Simulation summary

HSEsol gives KCdP (P-6m2) a formation energy from the elements of -0.4 eV atom⁻¹.

r²SCAN gives pseudobrookite magnesium dititanate a formation energy from the elements of -3.3 eV atom⁻¹. Measurements on it find a formation enthalpy of -2509.3 kJ/mol (298 K, solution calorimetry).